First-principles data

We ran r2SCAN+rVV10 on the etch step (*O)SiF3 + CF4(g) → *OCF3 + SiF4(g) (CF4 breaking the last Si-O back bond; once the site has reacted with 2 HF) on a-SiO$_{2}$ surface with OH coverage of 4.1 nm⁻² (Si site with initial Si-F bond lengths of 1.56, 1.57 and 1.57 Å and Si-O of 1.60 Å, cleavage of the 1.60 Å bond, 1.45 nm² surface cell) (remark: one patch of a glass that a learned potential made; one site of one small amorphous model; the surface is metastable, as it has a lower form) and found that its vacuum-referenced energy of the slab's highest occupied state after reaction and desorption of any volatile product is -8.34 eV, its lowest unoccupied energy level of the slab relative to vacuum after the reaction step and removal of any gaseous product is -1.89 eV and its change in perpendicular dipole moment per cell from the starting surface to the end of the step (positive towards the vacuum, any evolved gas removed) is -0.12 e Å.